Computed values

1. Pd₂AsTe [P6̄m2, no. 187], (112̄0) slab, 4.0 Å film: DFT-HSE06 (remark: doubtful) workfunction 4.78 eV
2. PbGeSn₂Se₃Te [Amm2, no. 38]: HISS me* 0.23 m_e
3. HgCd₂Mg₂Te₅ [Imm2, no. 44], (100) slab, 9.2 Å film: WC electron affinity χ 3.84 eV
4. AlHf₄P [I422, no. 97], Ti_{Hf}, 1 in 16: HSEsol N(E) within ~0.4 eV of EF 0.321 states/eV per atom
5. Ga₄TeSeS₂ [Pm, no. 6], 2D sheet, 2 layers: r²SCAN+D3(BJ)-ATM (remark: doubtful) electron affinity χ 3.65 eV
6. ZnCo₂V₂ [P4/mbm, no. 127], neutral Vac_{Zn}, 30-atom cell, from the pure elements: PET-OMat-S (machine-learned potential) formation enthalpy 1.94 eV
7. Pt₂ZrSe₅Te [Cm, no. 8], 2D sheet, 3 layers: DFT (LDA) (remark: doubtful) ionization potential 5.09 eV
8. Ca2Ir2Ga [Immm]: DFT-r2SCAN atomic volume 20.5 Å3/atom
9. Hg₂Cd₃STe₄ [R3m, no. 160]: Stillinger-Weber (force field) lowest zone-centre optic mode frequency (negative when imaginary) 26.75 cm-1
10. BiCaBa₂O₆ [R3̄, no. 148], (112̄0) slab, 6.1 Å film: DFT-HSE06 workfunction 6.28 eV
11. BiInTe₂ [R3m, no. 160], Tl_{In}, 1 in 7: DFT-HSE06 computed largest Eg near the Fermi energy 0.590 eV, computed electronic gap between occupied and empty levels 0.590 eV
12. BiRh₆Mg₅ [C2/m, no. 12], neutral V_{Mg} (site 2 of 3), 36-atom cell, from the pure elements: vdW-DF-C09 (remark: doubtful: it includes the strain energy of another functional's geometry) formation enthalpy 3.96 eV
13. MgHfNiZn [F-43m]: DFT-r2SCAN length of lattice vector a 6.310 Å
14. Ni [Fm3̄m, no. 225], neutral Niᵢ, 27-atom cell, from the pure elements: DFT-PBEsol (remark: doubtful: two programs disagree under PBEsol) formation enthalpy 5.91 eV
15. LaMgNO [Pmc2₁, no. 26]: DFT-PBEsol (remark: doubtful) hole effective mass (harmonic mean over directions) 0.998 m_e
16. PbLi₂GeS₃Se [Cm, no. 8], neutral Ge_{Pb}, 32-atom cell, from the pure elements: DFT-PBEsol formation enthalpy 1.08 eV